DFT results

formula & symmetry & case & theory & remark & result \\
\hline
PtCl2(CO)2 + Cl2 → PtCl4(CO)2 (gas phase, oxidative addition) & - & - & ωB97X-D3(BJ) & the path may end in a higher isomer of the product & Cl-Cl distance (broken bond, in the product) 4.64 Å; Cl-Cl Mayer bond order (broken bond, in the product) 0.16; Pt-Cl distance (new bond in the product) 2.32 Å; Pt-Cl Mayer bond order (new bond in the product) 0.81; Hirshfeld charge on the Pt in the product 0.51 e \\
A-La2O3 & - & V_O–Y_La pair, in its lowest form at each charge & DD-r2SCAN & its two charges lie on unlike sites or axes; not checked against measurements & transition level above valence band (+2/+1) 4.35 eV; pressure coefficient of the transition level's height above the valence band (+2/+1) 6 meV/GPa; pressure coefficient of the transition level's depth below the conduction band (+2/+1) -3 meV/GPa \\
added carbon atom in amorphous MoN & - & mean over cells, without zero-point energy & DFT (r2SCAN) & not checked against measurements; the glass itself settled at a saddle, which makes this unsure; leaves out a cell with no converged saddle; for H in metallic glasses such barriers are mostly above the measured ones; a learned potential made the glass & activation energy of permeation (per atom, from diamond) 3.15 eV \\
rhombohedral Ga1 In1 O4 Zn1 & R3m & point defect Ca_Ga & DD-RSH-CAM & - & displacement of the Ca atom from the lattice site (charge +1) 0.18 Å \\
hexagonal N1 Ta1 & P-6m2 & point defect Ga_N & DFT (r2SCAN) & - & Bader charge of Ga -0.85 e; magnetic moment of Ga 0 μB; relaxation volume 13.6 Å³; shortest Ga-Ta distance 2.35 Å; shortest Ga-N distance 2.94 Å \\
zinc-blende GaAs & - & V_As–Ga_As pair, in its lowest form at each charge & DD-r2SCAN & - & lowest principal value of the elastic dipole (positive if it expands the crystal) (charge 0) -11.9 eV; middle principal value of the elastic dipole (positive if it expands the crystal) (charge 0) -1.9 eV; highest principal value of the elastic dipole (positive if it expands the crystal) (charge 0) 3.4 eV \\
near-interfacial oxygen vacancy in the GeO2/Ge(001) system & - & 5.1 Å into the amorphous GeO2 from interface 2, total charge 0, reaction: Ge-Ge + a free H atom → Ge• + H-Ge, or a bridge of H & HISS & one path at one site in one model; the start is hardly a minimum; not checked against measurements & energy of the initial state relative to the neutral site alone and a free H atom 0.02 eV \\
CH3OH adsorbed on Ir(111) precovered with 7.8 CO per nm² & - & 1.03 nm² cell & RPBE//rev-vdW-DF2 & the same calculation in rev-vdW-DF2 missed its lab check on clean surfaces; the layer rearranges into a higher form than its reference, and a lower one may exist & adsorption energy (negative if bound) 0.67 eV; change in adsorption energy from the clean surface (positive if weaker) 0.71 eV \\
reaction CH2C* → CH2* + C* on D023-ZrAl3(110) & - & - & non-spin-polarized r2SCAN+rVV10//rev-vdW-DF2 in VASP & the same calculation in rev-vdW-DF2 missed its lab check; these minima needn't be the lowest & forward barrier from the local minimum just before the transition state 1.214 eV; reverse barrier from the local minimum just after the transition state 1.328 eV \\
the gas-phase addition MoO2(acac)2 + HI → MoO(acac)2(OH)I & - & acac: acetylacetonate & ωB97X-D3(BJ) & - & Hirshfeld charge on the Mo in the product 0.91 e \\
an O vacancy in amorphous In-Zn oxide (In:Zn = 2:1) & - & mean over sites & HISS & a learned potential made the glass; not checked against measurements; some of its traps are shallow in r2SCAN, and may ionise in a larger cell; leaves out sites that trap nothing; at some sites another trap is over 1 eV lower & transition level below conduction band (+2/0) -0.28 eV; transition level below conduction band (+2/0, after any downhill hop at each charge) -0.43 eV \\
BPSG oxide with atomic ratios B/Si = 3/14 and P/Si = 2/14 (simulation cell Si28B6P4O75) & - & reaction P=O + H2 → P(H)-OH of one molecule with one P=O bond, lowest found in a search over such bonds & r2SCAN+rVV10 & barely checked against measurements; the glass is a bond-switching model; probably about 0.2 eV too low, to judge by coupled cluster on molecules & transition-state energy (relative to the free gas and the empty glass) 1.43 eV \\
tetragonal O2 Si1 & P41212 & α-cristobalite structure, in tension along [100], other stresses relaxed & DFT-PBEsol & the same calculation in r2SCAN missed its lab check; the structure may change to another form before the highest stress; the crystal gives way abruptly & ideal tensile strength (first peak of the true stress) 46.7 GPa \\
Si(110) (rest of the surface covered with H) & - & reaction Br* + H* → HBr(g) (recombinative desorption) at two top atoms that face each other across a trough (Si-Br and Ge-H), 1.25 nm² cell & rev-vdW-DF2//r2SCAN+rVV10 & not checked against measurements & reaction energy (to the separated products) 2.85 eV \\
tetragonal C1 N1 Ti2 & I41/amd & V_Ti-mediated Nb_Ti diffusion, an ordered alloy & DFT (r2SCAN) & not checked against measurements; activation energies built on it missed their lab check & migration barrier (along [100]) 4.75 eV; upper bound on the migration barrier (in all three dimensions) 5.36 eV; top of the highest hop in which the guest moves (above the lowest guest-vacancy pair) 4.75 eV \\
polar orthorhombic (Pca21) Hf0.5Zr0.5O2 with C on 3.12% of the anion sites and compensating vacancies on 3.12% of the O sites & - & stress-free, one quasi-random Hf16Zr16C2O60 cell, uniform polarization reversal with the polar and spacer layers swapping roles & r2SCAN+rVV10 & - & mean travel of the anions relative to the cations 0.499 Å; effective charge of an anion over its travel -2.02 e \\